| Crystal | Space group | Case | Theory | Remark | log10 of the equilibrium association constant K = [XY]/([X][Y]) in dilute solution at 100 °C (pair and free-solute concentrations per host atom) | log10 of the equilibrium association constant K = [XY]/([X][Y]) in dilute solution at 400 °C (pair and free-solute concentrations per host atom) |
|---|---|---|---|---|---|---|
| Ru | P6₃/mmc | Mn_Ru + O_i defect complex, 96-atom host supercell | r²SCAN | not checked against measurements; the functionals find different magnetic states; only an order of magnitude, with no vibrational entropy | 12.3 | 6.8 |